formula; system; method; remark; result
Si0.5Ge0.5(100)-(2×1) surface, each dimer atom capped by one H; "etch step (*Ge)GeF3 + HF(g) → *GeH + GeF4(g) (HF breaking the last Ge-Ge back bond; once the site has reacted with 2 HF), 1.22 nm^2 surface supercell"; ωB97M-V//r2SCAN+rVV10; "r2SCAN+rVV10 missed its lab check on barriers; a lower path may exist; one random arrangement of the alloy"; "activation barrier (from the adsorbed state) 2.42 eV; transition-state energy (relative to the separated reactants) 2.02 eV; reverse barrier (from the adsorbed products) 1.94 eV"
Hf-substituted perovskite SrTiO3 (2 Hf on Ti sites per 8 formula units); one quasi-random cell, stress-free, space group Cc, pseudocubic axes a ≤ b ≤ c, single domain at 0 K and fixed strain; r2SCAN+rVV10 with PBEsol's Born charges and ε∞; "this method missed its lab check; a very soft mode makes the permittivity uncertain along one axis; functionals give different space groups; the cell is polar, so this may be a frozen ferroelectric's response; omits the quantum motion that keeps real SrTiO3 non-polar"; "mean static permittivity 237; static permittivity along a 330; static permittivity along b 330; static permittivity along c 51.7"
an isolated pair of neutral P and Zr atoms; lowest electronic state found, head-on collision, by centre-of-mass energy; scalar-relativistic MP2; not checked against measurements; "distance of closest approach (at 1 eV) 1.707 Å; distance of closest approach (at 3 eV) 1.650 Å; distance of closest approach (at 10 eV) 1.510 Å; distance of closest approach (at 30 eV) 1.295 Å; distance of closest approach (at 100 eV) 1.028 Å; distance of closest approach (at 300 eV) 0.771 Å"
V_Ge near the interface of Si0.75Ge0.25 grown pseudomorphically on Si(001); 0.7 Å inside the Si0.75Ge0.25 layer from interface no. 1, 4-fold Si coordination; TASK; "one site in one model; a nearby site is lower; a lower state of another sort isn't counted; the same calculation in HSE06 missed its lab check"; effective correlation energy U (charge +1) 0.01 eV